Computed values

Q: What does PBEsol give for CoGeSi (space group P21/m)?
A: The average distance from the Ge site to its 10 nearest neighbors is 2.645 Å.